When the loss of one H atom from adsorbed CH2OH to the Ru(10-11) surface, leaving CHOH* and H* is calculated with harmonic transition-state theory on rev-vdW-DF2 (remark: this method missed its lab check on barriers), the log10 of the forward rate constant in s⁻¹ at 200 °C is 10.6, the log10 of the forward rate constant in s⁻¹ at 300 °C is 11.0, the log10 of the forward rate constant in s⁻¹ at 400 °C is 11.4 and the log10 of the site-normalized backward rate constant in s⁻¹ at unit coverages, 300 °C is 7.2.